DFT results

HISS run on baddeleyite-type HfO2, hydrogen–lanthanum complex (H_i–La_Hf), μ_tot(q = -1) = 1 μB, μ_tot(q = -2) = 0 μB, q = -1 in a metastable atomic configuration (remark: one charge is never the lowest (negative U); such values missed their lab check) finished: FWHM at 0 K of the luminescence from electron capture by a centre of charge -1 = 0.58 eV